Computed values

| compound | system | functional | remark | Si 2p3/2 core-level binding energy (CLBE, from the surface's pre-adsorption vacuum level, aligned to one measured peak) [eV] | Si 2p3/2 chemical shift referenced to the substrate's own Si 2p3/2 line [eV] | initial-state component of the Si 2p3/2 binding energy shift with respect to the substrate line [eV] | Si 2p3/2 final-state shift vs. the substrate line [eV] |
|---|---|---|---|---|---|---|---|
| unpassivated silicon (100) in the p(2×2) tilted-dimer structure | surface Si atom (bonded to 3 Si, and to N of the adsorbate; 0.5 Å below the adsorbate-free surface's top heavy atom) beside intact adsorbed MeNH2, adsorption density 0.85 nm⁻² | r²SCAN ΔSCF on r²SCAN+rVV10 geometries | - | 104.98 | 0.74 | 0.58 | 0.16 |
| SiO2(101) (α-cristobalite, OSiMe3: 2.4 nm⁻², OH: 2.4 nm⁻²) | surface Si atom (bonded to O and 2 C, and to N of the adsorbate; 1.2 Å below the adsorbate-free surface's top heavy atom) beside reacted Sn(NMe2)4 (split into C4H12N2Sn (with no bond to the surface), C2H6N (on Si) and C3H9N (with CH3 from the slab, with no bond to the surface)), adsorption density 0.61 nm⁻² | r²SCAN ΔSCF on r²SCAN+rVV10 geometries | its lab check passed, but had no case like this; one of several forms of this termination; other products may be lower | 105.69 | -2.16 | -1.69 | -0.47 |